WC predicts that NbWAl10 [P312] (remark: doubtful) has a density of electronic states g(E) within roughly 0.4 eV on either side of the Fermi level of 0.310 states/eV per atom. GGA-PBEsol predicts that LaRu4P12 [Im-3, #204] (+0.5% uniaxial strain along [001]) has a density of electronic states g(E) within roughly 0.4 eV on either side of the Fermi level of 0.208 states/eV per atom, an energy relative to the unstrained structure of 0.297 meV per atom and a uniaxial stress (+ tensile, − compressive) of 1.260 GPa. GGA-PBE gives Ir2NbVO8 [Pmmm, #47] a density of electronic states g(E) within roughly 0.4 eV on either side of the Fermi level of 0.425 states/eV per atom, a spin polarization near E_F of 28.26 % and a highest spin moment of any atom of 0.876 μ_B. GGA-PBE gives Cr2WVN4 [P3m1, #156] a density of electronic states g(E) within roughly 0.4 eV on either side of the Fermi level of 0.573 states/eV per atom. GFN1-xTB (tight binding) predicts that W2MoVS8 [Pmm2] (+1.5% biaxial strain in the (010) plane, other dimensions held) has a density of electronic states g(E) within roughly 0.4 eV on either side of the Fermi level of 0.411 states/eV per atom, an energy relative to the unstrained structure of 4.373 meV per atom and a direction-averaged in-plane stress σ_ip (positive for tension) of 2.583 GPa. GGA-PBEsol predicts that HfTaMoC3 [P-3m1, #164] (-0.75% uniaxial strain along [11-20]) has a density of electronic states g(E) within roughly 0.4 eV on either side of the Fermi level of 0.345 states/eV per atom, an energy relative to the unstrained structure of 1.062 meV per atom and a uniaxial stress (+ tensile, − compressive) of -3.565 GPa. GGA-PBE predicts that Cu6SeS5 [P3m1] has a density of electronic states g(E) within roughly 0.4 eV on either side of the Fermi level of 0.335 states/eV per atom. r²SCAN predicts that Ti2CN [P-3m1, #164] has a density of electronic states g(E) within roughly 0.4 eV on either side of the Fermi level of 0.276 states/eV per atom. GGA-PBE predicts that TaNbN2 [Pmma, #51] has a density of electronic states g(E) within roughly 0.4 eV on either side of the Fermi level of 0.180 states/eV per atom. GGA-PBE gives Mg5AgAuZn5 [Pm] (remark: doubtful: the average over energy may be far from the value at the Fermi level itself, and can even change the other way) a density of electronic states g(E) within roughly 0.4 eV on either side of the Fermi level of 0.324 states/eV per atom. GGA-PBEsol gives Ta3V3B8 [Cm, #8] (-2.4% biaxial strain in the (001) plane) a density of electronic states g(E) within roughly 0.4 eV on either side of the Fermi level of 0.343 states/eV per atom, an energy relative to the unstrained structure of 22.95 meV per atom and a direction-averaged in-plane stress σ_ip (positive for tension) of -16.73 GPa. GGA-PBE predicts that Li2Pd3SO8 [R-3m, #166] has a density of electronic states g(E) within roughly 0.4 eV on either side of the Fermi level of 0.420 states/eV per atom. rev-vdW-DF2 predicts that Fe7Ge4 [P-6m2, #187] (+1% biaxial strain in the (11-20) plane) has a density of electronic states g(E) within roughly 0.4 eV on either side of the Fermi level of 0.906 states/eV per atom, a spin polarization near E_F of -34.98 % and a highest spin moment of any atom of 2.339 μ_B. vdW-DF2 gives Si2GeSn [Cm, #8] (+5.4% shear strain between [010] and [100]) a density of electronic states g(E) within roughly 0.4 eV on either side of the Fermi level of 0.108 states/eV per atom. LDA predicts that MoGeSi [P4mm] has a density of electronic states g(E) within roughly 0.4 eV on either side of the Fermi level of 0.172 states/eV per atom. LDA gives CuSn5O6 [P4mm, #99] (+1.2% biaxial strain in the (001) plane) a density of electronic states g(E) within roughly 0.4 eV on either side of the Fermi level of 0.155 states/eV per atom, an energy relative to the unstrained structure of 2.935 meV per atom and a direction-averaged in-plane stress σ_ip (positive for tension) of 2.331 GPa. GGA-PBEsol predicts that Zr5CuSn3 [P63/mcm] (+3% uniaxial strain along [0001]) has a density of electronic states g(E) within roughly 0.4 eV on either side of the Fermi level of 0.805 states/eV per atom, an energy relative to the unstrained structure of 10.36 meV per atom and a uniaxial stress (+ tensile, − compressive) of 5.330 GPa. r²SCAN gives WMoC [Pna21, #33] a density of electronic states g(E) within roughly 0.4 eV on either side of the Fermi level of 0.494 states/eV per atom. GGA-PBEsol predicts that Pb2Si6C5Ge3 [P3m1, #156] (remark: doubtful: the average over energy may be far from the value at the Fermi level itself, and can even change the other way) has a density of electronic states g(E) within roughly 0.4 eV on either side of the Fermi level of 0.264 states/eV per atom. r2SCAN+rVV10 gives CaTi4Se8 [R-3m, #166] (remark: doubtful) a density of electronic states g(E) within roughly 0.4 eV on either side of the Fermi level of 0.494 states/eV per atom. PW91 gives ZrNb5N6 [R32, #155] a density of electronic states g(E) within roughly 0.4 eV on either side of the Fermi level of 0.289 states/eV per atom. LDA predicts that zeta-CoZn13 has a density of electronic states g(E) within roughly 0.4 eV on either side of the Fermi level of 0.241 states/eV per atom. r2SCAN+rVV10 gives W2MoCrN4 [P3m1] a density of electronic states g(E) within roughly 0.4 eV on either side of the Fermi level of 0.503 states/eV per atom. r²SCAN predicts that Hf2Ta3WC6 [Cm, #8] has a density of electronic states g(E) within roughly 0.4 eV on either side of the Fermi level of 0.301 states/eV per atom. GGA-PBE predicts that HfTi4Se10 [P-3m1, #164] (+1.5% biaxial strain in the (0001) plane) has a density of electronic states g(E) within roughly 0.4 eV on either side of the Fermi level of 0.288 states/eV per atom. LAK gives HfZrVRe3 [P63mc, #186] (+3% biaxial strain in the (0001) plane, other dimensions held) a density of electronic states g(E) within roughly 0.4 eV on either side of the Fermi level of 0.643 states/eV per atom. r²SCAN gives Nb5Si3 (pentaniobium trisilicide) [P63/mcm, #193] (remark: doubtful: the average over energy may be far from the value at the Fermi level itself, and can even change the other way) a density of electronic states g(E) within roughly 0.4 eV on either side of the Fermi level of 0.640 states/eV per atom. LDA gives B6NSb5 [P3m1, #156] a density of electronic states g(E) within roughly 0.4 eV on either side of the Fermi level of 0.105 states/eV per atom. LDA (VWN) predicts that HfNb2C3 [C2/m, #12] (C2/m order with 44% unlike pairs) has a density of electronic states g(E) within roughly 0.4 eV on either side of the Fermi level of 0.325 states/eV per atom. PBE+D3(BJ) predicts that VWSe2Te2 [P3m1, #156] has a density of electronic states g(E) within roughly 0.4 eV on either side of the Fermi level of 0.350 states/eV per atom, a spin polarization near E_F of -24.22 % and a highest spin moment of any atom of 0.783 μ_B. LDA (VWN) predicts that CoGe2 (cobalt digermanide) [Cmce, #64] (+0.5% biaxial strain in the (001) plane) has a density of electronic states g(E) within roughly 0.4 eV on either side of the Fermi level of 0.424 states/eV per atom. GGA-PBEsol gives TiTaNbRu3 [Pmm2, #25] (-0.75% biaxial strain in the (001) plane) a density of electronic states g(E) within roughly 0.4 eV on either side of the Fermi level of 0.754 states/eV per atom, an energy relative to the unstrained structure of 1.363 meV per atom and a direction-averaged in-plane stress σ_ip (positive for tension) of -2.227 GPa.